Computed values

When Tl<sub>2</sub>Mn(SO<sub>4</sub>)<sub>2</sub>·6H<sub>2</sub>O in P2<sub>1</sub>/c is calculated with r2SCAN+U+rVV10, the net magnetization is 0.2 μ_B/atom.
We ran HSE06 on F6 Mo1 Sr1 in R-3 and found that its calculated minimum direct band gap is 2.37 eV.
When ThV<sub>2</sub>O<sub>7</sub>·2H<sub>2</sub>O in P-1 is calculated with r2SCAN, the shear modulus μ is 26.7 GPa, the Young's modulus is 69.0 GPa, the lateral contraction ratio ν is 0.29, the D<sub>calc</sub> is 4.22 g/cm^3, the incompressibility K is 49.4 GPa and the universal anisotropy is 1.8.
When C<sub>30</sub>H<sub>22</sub>Cl<sub>2</sub>CuN<sub>2</sub>O<sub>12</sub> in P-1 is calculated with r2SCAN+rVV10, the net magnetization is 0.0 μ_B/atom.
When Fe1 In3 Pt12 in P4/mmm is calculated with r2SCAN, the local magnetic moment on Fe is 3.62 μ_B.
We ran r2SCAN on Ga2SiF6 in Pnnm and found that its hole effective mass along c is 2.3 m0, its effective hole mass parallel to b is 5.5 m0 and its hole effective mass along a is 23 m0.
We ran HSE06 on F1 La4 N3 in Cmmm and found that its calculated energy gap is 0.0 eV.
When Ag1 Al1 Ti2 in P4/mmm is calculated with r2SCAN, the EFG tensor eigenvalue V<sub>zz</sub> for Al is -2.30 ×10²¹ V/m², the EFG asymmetry (Al) is 0.00, the Al NQCC (absolute value) is 8.16 MHz and the highest-frequency Al NQR line is 2.45 MHz.
When La4 P1 Pt1 S2 in P2/m is calculated with r2SCAN+rVV10, the shear modulus μ is 31.3 GPa, the Young's modulus is 83.0 GPa, the lateral contraction ratio ν is 0.32, the D<sub>calc</sub> is 6.62 g/cm^3, the incompressibility K is 78.6 GPa and the universal anisotropy is 0.34.
We ran r2SCAN on Co1 Ga1 Ru1 Y2 in Imm2 and found that its number of electrons in occupied 4s states per Ga atom is 1.2, its DOS-weighted average of E − E<sub>F</sub> over occupied Ga 4s states is -6.92 eV, its number of electrons in occupied 4p states per Ga atom is 2.4 and its DOS-weighted average of E − E<sub>F</sub> over occupied Ga 4p states is -2.68 eV.
When C<sub>6</sub>H<sub>8</sub>Cl<sub>2</sub>O<sub>4</sub>Pb<sub>2</sub> in P2<sub>1</sub>/c is calculated with r2SCAN+rVV10, the elastic stiffness constant C<sub>44</sub> is 19.1 GPa, the elastic stiffness constant C<sub>55</sub> is 14.4 GPa, the elastic stiffness constant C<sub>66</sub> is 18.7 GPa, the elastic stiffness constant C<sub>15</sub> is -8.1 GPa, the elastic stiffness constant C<sub>25</sub> is 0.6 GPa and the elastic stiffness constant C<sub>35</sub> is -8.5 GPa.
We ran r2SCAN on K2 O4 Si1 Zn1 in Pca2<sub>1</sub> and found that its formation energy is -2.3 eV/atom.
When Ba3Bi2RuO9 in P-1 is calculated with r2SCAN, the net magnetization is 0.0 μ_B/atom.
We ran r2SCAN on Na1 Tl2 in I4/mmm and found that its N(E<sub>F</sub>) is 0.34 per eV per atom.
We ran r2SCAN on Ag1 C1 La2 Ni1 in P4/mmm and found that its EFG tensor eigenvalue V<sub>zz</sub> for La is -28.4 ×10²¹ V/m², its EFG asymmetry (La) is 0.18, its La NQCC (absolute value) is 141 MHz, its highest-frequency La NQR line is 30.2 MHz, its EFG tensor eigenvalue V<sub>zz</sub> for Ni is -5.62 ×10²¹ V/m² and its EFG asymmetry (Ni) is 0.00.
We ran r2SCAN on B1 C4 K1 N4 in I4<sub>1</sub>/a and found that its cell volume per atom is 17 Å^3/atom.